Simulation summary

At the r²SCAN+rVV10//rev-vdW-DF2 level, the reaction H2* → 2 H* on Mo(110) precovered with 2.3 acac per nm² (1.75 nm² cell, acac: acetylacetonate) (remark: the same calculation in rev-vdW-DF2 missed its lab check on clean surfaces' barriers; the layer has a lower arrangement that the search missed; the clean surface's cell may differ in width) shows a ΔΔE_TS (covered − clean, each vs. gas phase) of -0.04 eV.
At the rev-vdW-DF2 level, HCOOH* dissociating to HCOO* + H* on Ru(0001) at 3.1 Me-amd/nm² (1.59 nm² cell, Me-amd: N,N'-dimethylacetamidinate) (remark: this method missed its lab check on clean surfaces' barriers; it binds differently on the clean surface; the clean surface's cell may differ in width) shows a ΔΔE_TS (covered − clean, each vs. gas phase) of 0.13 eV.
At the RPBE//rev-vdW-DF2 level, *Ir(CH2CHCH2)3 → *Ir(CH2CHCH2)2 + *CH2CHCH2 on Ir(111) (CH2CHCH2 precoverage 3.1 nm⁻²) (cell cross-section 1.61 nm^2) (remark: the clean surface's value is doubtful; it binds differently on the clean surface) shows a ΔΔE_TS (covered − clean, each vs. gas phase) of 1.05 eV.
At the optB88-vdW//rev-vdW-DF2 level, the reaction HCOOH* → HCO* + OH* on Rh(211) precovered with 1.7 hfac per nm² (1.78 nm² cell, hfac: hexafluoroacetylacetonate) (remark: the same calculation in rev-vdW-DF2 missed its lab check on clean surfaces' barriers; the layer has a lower arrangement that the search missed; the search may have missed a lower arrangement of the layer; the clean surface's cell may differ in width) shows a ΔΔE_TS (covered − clean, each vs. gas phase) of -0.04 eV.
According to optB88-vdW//rev-vdW-DF2, dissociation of adsorbed Si2H6 into SiH3SiH2* and H* on the Ni/Si-terminated (111) surface of NiSi at a Cp precoverage of 1.9 nm⁻² (cell cross-section 1.54 nm^2) (remark: the same calculation in rev-vdW-DF2 missed its lab check on clean surfaces' barriers; getting through the layer probably has a higher barrier; it binds differently on the clean surface; the clean surface's cell may differ in width; the clean surface's value is doubtful) has a ΔΔE_TS (covered − clean, each vs. gas phase) of -0.01 eV.
According to RPBE//rev-vdW-DF2, the reaction Ru(acac)2(CO)2* → Ru(acac)2(CO)* + CO* on Al-terminated RuAl(100) precovered with 1.9 CH3CH(CH2)CH3 per nm² (1.61 nm² cell, acac: acetylacetonate) (remark: it binds differently on the clean surface) has a ΔΔE_TS (covered − clean, each vs. gas phase) of 0.15 eV.